We ran PBE0-D3(BJ)//ωB97X-D3(BJ) on the gas-phase silylation Co(tmeda)Cl2 + Si2H6 → Co(tmeda)(SiH3)Cl + SiH3Cl (tmeda: tetramethylethylenediamine) (remark: not checked against measurements) and found that its Δ‡H at 298 K (quartet path, vs. separated reactants) is 114.9 kJ/mol.
We ran PBE0-D3(BJ) on the gas-phase reaction B(OiPr)3 → BH(OiPr)2 + Me2CO (remark: not checked against measurements) and found that its ΔH‡ (298 K), one step is 267.1 kJ/mol and its ΔS‡ (298 K, 1 bar), one step is 11 J/(mol K).
When the gas-phase reaction Rh(CH2CHCH2)3 + HCl → Rh(CH2CHCH2)2Cl + CH3CHCH2 is calculated with r²SCAN-D4//ωB97X-D3(BJ) (remark: the same calculation in ωB97M-V missed its lab check on activation energies), the 298 K activation enthalpy for the singlet channel measured from the separated-reactant asymptote is 17.0 kJ/mol.
When the gas-phase reaction ZnCl(NHiPr) → ZnCl(NH2) + propene is calculated with r²SCAN-D4//PBE0-D3(BJ) (remark: not checked against measurements), the ΔH‡ (298 K), one step is 250.8 kJ/mol.
When the gas-phase reaction Si(CH3)3(NHSi(CH3)3) + Si(O)(OSiH3)3 → Si(CH2)(CH3)2(NHSi(CH3)3) + Si(OH)(OSiH3)3 (second reactant: a molecular model of a non-bridging oxygen, which is an Si-O radical; surface modeled: silica) is calculated with PBE0-D3(BJ)//ωB97X-D3(BJ) (remark: not checked against measurements), the enthalpy of the doublet transition state relative to the separated reactants at 298 K is -39.5 kJ/mol.
When the gas-phase reaction InMe3 + NH3 → InMe2(NH2) + CH4 is calculated with r²SCAN-D4//PBE0-D3(BJ) (remark: not checked against measurements; the barrier from the reactants' complex may be much higher), the one-step activation enthalpy at 298 K relative to the separated reactants is 49.6 kJ/mol.
When the gas-phase reaction HfCpCl3 + Si(NH2)4 → Hf(NH2)CpCl2 + SiCl(NH2)3 (second reactant: a molecular model of an amino group; surface modeled: silicon nitride) is calculated with PBE0-D3(BJ)//ωB97X-D3(BJ) (remark: not checked against measurements; the saddle lies below the separated products; another of the model's groups binds in the highest saddle, which may lie too low), the 298 K activation enthalpy for the singlet channel measured from the separated-reactant asymptote is -24.9 kJ/mol.
When the gas-phase ligand-exchange reaction TiF4 + SiH3N(CH3)2 → Ti(N(CH3)2)F3 + SiH3F is calculated with ωB97M-V//ωB97X-D3(BJ) (remark: not checked against measurements), the 298 K activation enthalpy for the singlet channel measured from the separated-reactant asymptote is -0.1 kJ/mol.
We ran ωB97M-V//PBE0-D3(BJ) on the gas-phase reaction Cu(NEt2) → CuH + EtN=CHMe (remark: not checked against measurements) and found that its ΔH‡ (298 K), one step is 132.6 kJ/mol, its one-step activation free energy at 298 K and 1 bar is 133 kJ/mol, its one-step activation free energy at 500 K and 1 bar is 134 kJ/mol and its one-step activation free energy at 700 K and 1 bar is 134 kJ/mol.
We ran ωB97M-V//ωB97X-D3(BJ) on the gas-phase reaction HCl + Si(CH3)(OSiH3)3 → CH4 + SiCl(OSiH3)3 (second reactant: a molecular model of a methyl; surface modeled: a low-k organosilicate) (remark: not checked against measurements) and found that its 298 K activation enthalpy for the singlet channel measured from the separated-reactant asymptote is 153.3 kJ/mol.
We ran PW6B95-D3(BJ)//ωB97X-D3(BJ) on the gas-phase reaction MoCp2 + SiH3OH → MoH(OSiH3)Cp2 (second reactant: a molecular model of a lone silanol, in its smallest model; surface modeled: silica) (remark: not checked against measurements) and found that its H(TS) − H(separated reactants) at 298 K on the triplet (S = 1) surface is 96.2 kJ/mol.
When the gas-phase silylation Cu(acac)2 + SiH4 → Cu(SiH3)(acac) + Hacac (Hacac: acetylacetone (enol), acac: acetylacetonate) is calculated with PW6B95-D3(BJ)//ωB97X-D3(BJ) (remark: not checked against measurements), the enthalpy of the doublet transition state relative to the separated reactants at 298 K is 145.5 kJ/mol.
When the gas-phase reaction Al(dmap)(CH3)2 → Al(CH3N(CH3)CH2CH(CH2)O)(CH3) + CH4 (dmap: 1-dimethylamino-2-propoxide) is calculated with optB88-vdW//PBE0-D3(BJ) (remark: the same calculation in ωB97M-V missed its lab check on main-group barriers), the enthalpy of activation at 298 K for a single step is 259.7 kJ/mol.
When the gas-phase reaction Be(OEt)2 → Be(OH)(OEt) + C2H4 is calculated with ωB97M-V//PBE0-D3(BJ) (remark: not checked against measurements), the ΔH‡ (298 K), one step is 267.8 kJ/mol, the one-step activation free energy at 298 K and 1 bar is 267 kJ/mol, the one-step activation free energy at 500 K and 1 bar is 266 kJ/mol and the one-step activation free energy at 700 K and 1 bar is 264 kJ/mol.
We ran ωB97M(2)//PBE0-D3(BJ) on the gas-phase reaction Rh(MeCp)(CO)2 + H2 → RhH(CO)2 + MeCpH (remark: not checked against measurements; the saddle lies below the separated products; oxidative addition wasn't searched) and found that its one-step activation enthalpy at 298 K relative to the separated reactants is 166.0 kJ/mol.
We ran ωB97M-V//PBE0-D3(BJ) on the gas-phase reaction Zn(OEt)2 → ZnH(OEt) + MeCHO (remark: not checked against measurements) and found that its ΔH‡ (298 K), one step is 142.7 kJ/mol, its one-step activation free energy at 298 K and 1 bar is 145 kJ/mol, its one-step activation free energy at 500 K and 1 bar is 146 kJ/mol and its one-step activation free energy at 700 K and 1 bar is 146 kJ/mol.